Calculated properties

Task: estimate the G0W0@ωB97X-D3(BJ)//ωB97X-D3(BJ) result for gaseous BrF3 (name: bromine trifluoride) (remark: not checked against measurements).
Answer: negative of the energy of occupied level 9 relative to vacuum, counted from the highest, degenerate levels grouped 27.4 eV, negative of the energy of occupied level 10 relative to vacuum, counted from the highest, degenerate levels grouped 36.7 eV and negative of the energy of occupied level 11 relative to vacuum, counted from the highest, degenerate levels grouped 39.3 eV